DFT results

compound & space group & functional & remark & bulk modulus [GPa] \\
\hline
Y4NO3 & Pm-3m & HSE06 & - & 168 \\
Y2Co2SiGe & Imma & PBEsol & - & 104 \\
SbTlF6 & R-3 & HSE06 & - & 4 \\
BiSb3P4Se4 & P1 & rVV10 & - & 21 \\
IrPdCuAl & F-43m & PBEsol & - & 217 \\
Ca3BiBrCl2 & P4/mmm & PBEsol & - & 33 \\
Ti2VC2Si & P6_3mc & PBEsol & - & 212 \\
Mg4S3O5 & R3 & PBEsol & - & 95 \\
SrCdCu2As2 & P-3m1 & PET-OMat-S (machine-learned potential) & - & 66 \\
LaAg3Si & I4mm & PBEsol & - & 93 \\
AlPOSe3 & P1 & PBEsol & - & 23 \\
SnGe3Si8 & P3m1 & PBEsol & - & 80 \\
Ti6LiZn2Sn3 & C2/m & PET-OMat-S (machine-learned potential) & - & 100 \\
LiHfRhSi & F-43m & PET-MAD-S 1.6 (machine-learned potential) & - & 149 \\
MgYSn2 & P4/mmm & MACE-MPA-0 (machine-learned potential) & - & 55 \\
TaMo2Mn & Immm & HSE06 & - & 262 \\
Ag2FeSiS4 & Fmm2 & MACE-MPA-0 (machine-learned potential) & - & 60 \\
Hf2TiAg & P4/mmm & PBEsol & - & 121 \\
Mn2PtPd & P4/mmm & HSE06 & not the ground state & 137 \\
Ca2SnSeS2 & C2 & PBEsol & - & 58 \\
Ga4AlP4Sb & Imm2 & MACE-MPA-0 (machine-learned potential) & - & 74 \\
NiSc2SiO6 & R-3 & PET-OMat-S (machine-learned potential) & - & 151 \\
RhPtZnGa & Pmmm & PET-MAD-S 1.6 (machine-learned potential) & - & 177 \\
CdHgC4N4Se3S & P1 & PBEsol & - & 5 \\
Ta2HfAl9 & Fmmm & PBEsol & - & 130 \\
HgSnGaF6 & P3 & rVV10 & - & 29 \\
Sc2Ta3TiFe6 & I4mm & PET-OMat-S (machine-learned potential) & - & 168 \\
VPd2Zn & Fmmm & PET-OMat-S (machine-learned potential) & - & 137 \\
WTiZr2S8 & C2/m & PET-MAD-S 1.6 (machine-learned potential) & - & 48 \\
Na3Ag2AuF6 & C2/m & AM05 & - & 39 \\
Sc2Ru3Al & Cmmm & PBEsol & - & 172 \\
PdAuAg & I4mm & SevenNet-l3i5 (machine-learned potential) & - & 129 \\